HSE06 predicts that Mo3O5 (space group P-1) has a computed minimum direct band gap of 1.16 eV and a D_calc of 6.20 g/cm^3.

HSE06 predicts that orthorhombic Li5AsO (space group Ama2) has a computed minimum direct band gap of 2.28 eV and a computed E_g (with SOC) of 2.24 eV.

r²SCAN+U predicts that CuMgNi2O4 (space group I4/mmm) has a computed minimum direct band gap of 0.36 eV.

r²SCAN predicts that monoclinic Na3TbHfO5 (space group P2/c) (remark: 4f levels left out) has a computed minimum direct band gap of 4.69 eV.

r²SCAN gives orthorhombic Ca2Pd2O5 (space group Pbam) a computed minimum direct band gap of 0.99 eV.

r²SCAN+rVV10 predicts that monoclinic ZnGe2P2 (space group P2) has a computed minimum direct band gap of 0.66 eV.

HSE06 gives orthorhombic BaSrCa2Si2 (space group Pmn21) a computed minimum direct band gap of 0.78 eV.

r²SCAN+rVV10 gives orthorhombic La3MoS6 (space group Pnnm) a computed minimum direct band gap of 0.66 eV.

HSE06 gives orthorhombic Ra2ThO4 (space group Pbca) a computed minimum direct band gap of 4.06 eV, a D_calc of 8.51 g/cm^3 and a decomposition energy (negative if stable) of -5 meV per atom.

r²SCAN predicts that SrZnS2 (space group Pmn21) has a computed minimum direct band gap of 1.98 eV.

HSE06 gives monoclinic LiSi2N3 (space group Cc) a computed minimum direct band gap of 6.03 eV.

HSE06 predicts that ScClF6 (space group Cmcm) has a computed minimum direct band gap of 5.41 eV.

r²SCAN gives monoclinic Mn2Sc2S5 (space group P2/m) a computed minimum direct band gap of 1.47 eV.

r²SCAN+U predicts that rhombohedral CoCO3 (cobaltous carbonate) (space group R-3c) has a computed minimum direct band gap of 3.48 eV.

HSE06 gives cubic K2LiRhH6 (space group Fm-3m) a computed minimum direct band gap of 4.01 eV.

HSE06 gives rhombohedral MgBe10C4N2 (space group R-3m) a computed minimum direct band gap of 4.55 eV.